isolated GaN(100) slab of 8 cation planes built from the B1 (Fm-3m) phase, 2 by 2 cell, each surface having taken up 3 H2O for every 36 Å²; r2SCAN+rVV10 (remark: not checked against measurements; it may have no barrier to the lower form; only metastable); energy relative to the bulk wurtzite (P63mc) phase and free H2O at 0 K 711.5 meV per cation; energy above the lowest structure found for this film 515 meV per cation
unsupported 10-cation-layer (110) film of zinc-blende ZnO (space group F-43m), indexed with a = 4.5 Å, b = 4.5 Å, c = 4.5 Å, (2×2) slab, each surface with 6 adsorbed H2O per 58 Å²; PBEsol on r2SCAN+rVV10 geometries (remark: not checked against measurements); energy relative to the bulk wurtzite (P63mc) phase and free H2O at 0 K -112.7 meV per cation; energy of the crystal that it was cut from relative to the bulk wurtzite (P63mc) phase 13.9 meV per cation
isolated AlN(100) slab of 8 cation planes built from the B1 (Fm-3m) phase, 2 by 2 cell, each surface having taken up 2 H2O for every 32 Å²; r2SCAN+rVV10 (remark: not checked against measurements; it may have no barrier to the lower form; only metastable); energy relative to the bulk wurtzite (P63mc) phase and free H2O at 0 K 219.8 meV per cation; energy above the lowest structure found for this film 15 meV per cation